{"formula": "HfNbO4", "sg": "Pmmn", "case": "(100) surface, 5.4-Å-thick slab", "xc": "PBE", "theoretical band-gap energy [eV]": 0.00}
{"formula": "TaVO5", "sg": "P2_1/m", "case": "(010) surface, 7.4-Å-thick slab", "xc": "LDA+U", "ionization potential [eV]": 6.72}
{"formula": "thiospinel FeCr2S4", "case": "neutral iron-site vacancy, 28-atom supercell, referenced to the pure elements", "xc": "r2SCAN", "formation energy [eV]": 0.97}
{"formula": "HfTiSi2", "sg": "P2_1/m", "xc": "PBEsol", "remark": "doubtful: it includes the strain energy of another functional's geometry", "formation energy [eV/atom]": -0.85}
{"formula": "WMo3", "sg": "R-3m", "case": "(0001) surface, 5.5-Å-thick slab", "xc": "LDA", "average DOS within approximately ±0.2 eV of the Fermi level [states/eV per atom]": 1.129}
{"formula": "Ti2WMoSi4", "sg": "Pmm2", "case": "vanadium-for-titanium substitution (next to 4 Mo, 6 Si and 2 Ti), 1/8 substitution", "xc": "PBEsol", "average DOS within approximately ±0.4 eV of the Fermi level [states/eV per atom]": 0.467}
{"formula": "TiTa2NbC4", "sg": "P2/m", "xc": "PET-OMAD-S (machine-learned potential)", "incompressibility [GPa]": 278}
{"formula": "Ga2AlSb3", "sg": "C222_1", "case": "(110) surface, 11.6-Å-thick slab", "xc": "HSE06@PBE", "ionization potential [eV]": 4.75}
{"formula": "PbBr2", "sg": "R-3m", "case": "2D sheet, number of layers: 3", "xc": "rev-vdW-DF2", "ionization potential [eV]": 7.06}
{"formula": "NaLiAl2Se4", "sg": "C222_1", "xc": "HSE06", "theoretical widest band gap in the vicinity of the Fermi level [eV]": 3.692, "theoretical electronic gap between occupied and empty levels [eV]": 3.692}
{"formula": "CdHgZnS3", "sg": "Imm2", "case": "(010) surface, 7.9-Å-thick slab", "xc": "PBE0@PBE", "ionization potential [eV]": 6.74}
{"formula": "BaCaSn2O6", "sg": "Fm-3m", "xc": "SevenNet-0 (machine-learned potential)", "remark": "doubtful: the cell and its end members may not have kept one structure", "energy of mixing ΔE_mix (reference states: BaSnO3 and CaSnO3, both in space group Pm-3m) [meV atom⁻¹]": 11.11}
{"formula": "YScInN3", "sg": "Imm2", "xc": "PBE", "average volume per atom [Å³ per atom]": 13.1}
{"formula": "hexagonal NbSi2", "case": "(0001) surface, 8.8-Å-thick slab", "xc": "revPBE", "average DOS within approximately ±0.2 eV of the Fermi level [states/eV per atom]": 0.763}
{"formula": "CeIr2Si2", "sg": "Cmme", "case": "Ge substituting for Si (5-fold site), 1 in 12", "xc": "r2SCAN", "average DOS within approximately ±0.4 eV of the Fermi level [states/eV per atom]": 0.779, "spin polarisation near the Fermi level [%]": 34.10, "largest local magnetic moment (spin contribution) [Bohr magnetons]": 0.555}
{"formula": "rhombohedral In2O3", "case": "(0001) surface, 9.7-Å-thick slab", "xc": "PBE0@PBE", "electron affinity (EA) [eV]": 4.58, "experiment": "In2O3 (Ia-3): electron affinity = 4.5 eV"}